* amorphous SiO2 with 4.1 OH per nm², O atom (in a molecule with no bond to the surface; bonded to H and C; accepting an H bond from O, donating an H bond to O) of intact adsorbed EtOH, coverage 0.69 per nm²: r2SCAN+rVV10 (remark: one small patch, and a learned potential made the glass; the surface is metastable, as it has a lower form) bonded O–H distance 0.97 Å, bonded O–C distance 1.44 Å, H···acceptor distance of the hydrogen bond accepted from O 1.59 Å, H···A contact length of the donated hydrogen bond (A = O) 1.90 Å, vertical offset Δz from the highest non-H atom of the pre-adsorption surface -0.8 Å
* hydroxylated α-Al2O3(0001), with 15.3 bridging OH per nm², surface O atom (bonded to H and 2 Al, and to Ga of the adsorbate; donating 2 H bonds to O; 0.2 Å above the adsorbate-free surface's top heavy atom) beside intact adsorbed GaCl3, coverage 0.73 per nm²: r2SCAN+rVV10 bonded O–H distance 0.99 Å, smallest bonded O–Al distance 1.93 Å, longest O–Al bond length 2.26 Å, interatomic distance of the O-Ga bond (substrate to adsorbate) 1.91 Å, min. donated HB length (H···O) 1.95 Å